* LiYCl4 in I41/a: r²SCAN electron effective mass 5.20 m_e
* Sr3(BO3)As in P63/mmc: r²SCAN electron effective mass 0.29 m_e
* β-CaP2O6: r²SCAN electron effective mass 0.56 m_e
* triclinic CaGa2Se4O12 in P-1: r²SCAN electron effective mass 2.60 m_e
* triclinic Cd2K11Sb5 in P-1: r2SCAN+rVV10 electron effective mass 0.19 m_e
* monoclinic Bi2Ba2O2Te3 in C2/m: r2SCAN+rVV10 electron effective mass 0.33 m_e
* tetragonal Ga2InI3 in I4/mmm: r2SCAN+rVV10 electron effective mass 0.32 m_e
* monoclinic AuK6Br5 in C2/m: r2SCAN+rVV10 electron effective mass 1.50 m_e
* trigonal Bi2KRb2Cl9 in P321: r2SCAN+rVV10 electron effective mass 0.92 m_e
* triclinic CuPbAg2F8 in P-1: r²SCAN electron effective mass 2.40 m_e
* Fr(O2)4 in Immm: r²SCAN electron effective mass 3.80 m_e
* triclinic Ca4SiN4 in P-1: r²SCAN electron effective mass 0.50 m_e
* orthorhombic VOBr in Pmmn: r2SCAN+U+rVV10 electron effective mass 4.40 m_e
* cubic PdNa6F8 in Fm-3m: r²SCAN electron effective mass 9.50 m_e
* monoclinic Ta2Ag3K3S8 in C2/c: r2SCAN+rVV10 electron effective mass 3.90 m_e
* cubic UAlBa2S6 in Fm-3m: r²SCAN electron effective mass 2.10 m_e
* orthorhombic C4H10N2O2 in Pnma: r2SCAN+rVV10 electron effective mass 2.60 m_e
* triclinic Cr2Ca2O7 in P-1: r2SCAN+U electron effective mass 6.80 m_e
* tetragonal Cs3TaO8 in I-42m: r²SCAN electron effective mass 1.30 m_e
* orthorhombic CdCeFrTe3 in Cmcm: r2SCAN+rVV10 electron effective mass 19.00 m_e
* Na2ErYS4 in P2/m: r²SCAN electron effective mass 0.59 m_e
* monoclinic HgBi4SeS6 in C2/m: r2SCAN+rVV10 electron effective mass 0.22 m_e
* orthorhombic La2Te3 in Pnma: r2SCAN+rVV10 electron effective mass 0.48 m_e
* monoclinic ordered AgAlSe0.5S1.5 in C2: r²SCAN electron effective mass 0.23 m_e